rev-vdW-DF2 run on reaction Co(Me-amd)2(g) + 2 SiH3N(CH3)2(g) → CoSi2(s) + HMe-amd(g) + CH3NCNCH3(g) + 2 HN(CH3)2(g) + 1/2 C2H4(g) + 2 H2(g), HMe-amd: N,N'-dimethylacetamidine, Me-amd: N,N'-dimethylacetamidinate (remark: this method missed its lab check, putting depositions too far uphill) finished: electronic reaction energy = -0.85 eV, reaction free energy with each gas at 1 bar (200 °C) = -2.89 eV, reaction free energy with each gas at 1 bar (300 °C) = -3.31 eV, reaction free energy with each gas at 1 bar (400 °C) = -3.72 eV
PBEsol run on Pt (Fm-3m), adsorbed atomic H on the (111) surface, unreconstructed, with the A step (close-packed, with a square microfacet), on the vicinal (557) surface with terraces 13.6 Å wide, one H per 8.3 Å of step, with H at the step, in an fcc hollow, bonded to 2 Pt of the terrace and 1 Pt of the step's edge (remark: not checked against measurements; on a coarse k-mesh; may be a saddle) finished: energy above its best site at the step = 0.25 eV
r²SCAN-D4/SMD//B3LYP-D4 run on the aqueous cleavage of the Si-H bond of SiHF2-H by water, 3 further explicit waters, in pure water, associative path (remark: this method missed its lab check) finished: Gibbs energy of the reactant complex relative to the separated reactants (25 °C) = 26.1 kJ/mol, Gibbs energy of the first transition state relative to the separated reactants (Si-O forms and H transfer, 25 °C) = 45.4 kJ/mol, Gibbs energy of the second transition state relative to the separated reactants (Si-H breaks and H transfer, 25 °C) = 42.0 kJ/mol, Gibbs energy of the product complex relative to the separated reactants (25 °C) = -89.3 kJ/mol
B3LYP-D4/C-PCM run on hydrolytic cleavage of the silicon–oxygen bond of the low-k organosilicate model compound Si(CH₃)₃-OSiH₃ by H₃O⁺ in aqueous acid, 3 further explicit waters, etchant at 1 mol/L, direct path with no adduct (remark: this method missed its lab check; probably too high, as the hydronium must stay beside the bond) finished: Gibbs energy rise at 25 °C (between the two points that set ωB97M-V's barrier) = 103.2 kJ/mol